Computed values

Calculations on interstitial N in a stack of amorphous SiO2 between TiN(001) electrodes with 1.7 more O per nm² (2.0 Å from the electrode's outer plane at interface 1, 8.6×10¹³ per cm²) with HSE06 (remark: one site in one model) yield a number of Bader electrons that the electrode gains from the defect of -1.58 and a Bader charge of the N atom of -1.67 e.
Calculations on interstitial hydrogen in an m-ZrO2(010) stack contacted on both sides by TiN(001) electrodes, with an O excess of 5.5 nm⁻² (defect in the m-ZrO2 layer, 4.5 Å away from the electrode's terminating plane at interface 1, at a density of 9.2 × 10¹³ cm⁻²) with LAK (remark: one site in one model) yield a number of Bader electrons that the electrode gains from the defect of 0.38 and a Bader charge of the H atom of 0.62 e.
With LAK, we obtain for an O vacancy in a stack of amorphous HfO2 sandwiched between TiN(001) electrodes (amorphous HfO2 region, 4.3 Å away from the last atomic plane of the electrode at interface 2, bonded to 3×Hf, 8.6×10¹³ cm⁻²) (remark: one site in one model) a number of Bader electrons that the electrode gains from the defect of 0.01.
With PBEsol, we obtain for an O vacancy in a stack of amorphous HfO2 and amorphous SiO2 between TiN(001) electrodes with 1.7 more O per nm² (2.0 Å from the outermost electrode plane at interface 2 (with a-SiO2), site bonded to 1 Si and 1 Ti, 8.6×10¹³ cm⁻²) (remark: one site in one model) a number of Bader electrons that the electrode gains from the defect of 0.23.
With HSE06, we obtain for N_O in an amorphous-SiO2 stack between TaN(001) electrodes carrying 4.0×10¹⁴ additional O per cm² (N = 8.0×10¹³ cm⁻², 2.3 Å from the electrode's outermost plane at interface 1, site with 1 Si and 1 Ta bonds) (remark: one site in one model) a number of Bader electrons that the electrode gains from the defect of -0.23 and a Bader charge of the N atom of -1.69 e.
With HSE06, we obtain for V_O in TaN(001)/a-HfO2/TaN(001) with 4.8×10¹⁴ cm⁻² extra O (N = 8.0×10¹³ cm⁻², 2.0 Å from the electrode's outermost plane at interface 2, site with 2 Hf and 1 Ta bonds) (remark: one site in one model; the defect moves or rebonds away from this site) a number of Bader electrons that the electrode gains from the defect of 1.19.
With LAK, we obtain for the Al_Zr defect in a TiN(111)/orthorhombic Hf0.5Zr0.5O2/TiN(111) capacitor (interface 1, 2.8 Å from the electrode's outer plane, site bound to 6 O, 6.3×10¹³ /cm²) (remark: one site in one model) a number of Bader electrons that the electrode gains from the defect of -0.28 and a Bader charge of the Al atom of 1.51 e.
Calculations on H on O's site in a stack of amorphous Al2O3 between TiN(001) electrodes with 5.2 more O per nm² (1.8 Å from the electrode's outer plane at interface 1, at a site bonded to 2 Al + 1 Ti, 8.6×10¹³ per cm²) with HSE06 (remark: one site in one model) yield a number of Bader electrons that the electrode gains from the defect of 0.44 and a Bader charge of the H atom of -0.73 e.
With HSE06, we obtain for extra H atom at an interstitial site in an Ru(0001)/a-Al2O3/Ru(0001) sandwich (1.1 Å from the outermost atomic plane of the electrode at interface 1, 10.5×10¹³ cm⁻²) (remark: one site in one model; run without spin) a number of Bader electrons that the electrode gains from the defect of -0.25 and a Bader charge of the H atom of -0.28 e.
With r²SCAN, we obtain for extra H atom at an interstitial site in an Ru(0001)/a-HfO2/Ru(0001) sandwich (1.1 Å from the outermost atomic plane of the electrode at interface 1, 10.5×10¹³ cm⁻²) (remark: one site in one model) a number of Bader electrons that the electrode gains from the defect of -0.24, a length of the H atom's shortest bond, to Ru of 1.84 Å and a Bader charge of the H atom of -0.26 e.
With r²SCAN, we obtain for an O vacancy in a Ti3AlC(001)/monoclinic HfO2(001)/Ti3AlC(001) stack (N = 7.5×10¹³ cm⁻², 2.0 Å from the electrode's outermost plane at interface 1, site with 2 Hf and 1 Ti bonds) (remark: one site in one model) a number of Bader electrons that the electrode gains from the defect of 0.19 and a shortest distance across the vacancy, Ti-Hf of 3.15 Å.
With PBEsol, we obtain for an O vacancy in a stack of orthorhombic Hf0.5Zr0.5O2 between W(001) electrodes with 6.0 more O per nm² (N = 7.5×10¹³ cm⁻², 1.4 Å from the electrode's outermost plane at interface 2, site with 1 Hf and 2 W bonds) (remark: one site in one model; the defect moves or rebonds away from this site; includes another atom's leaving its site) a number of Bader electrons that the electrode gains from the defect of 0.80.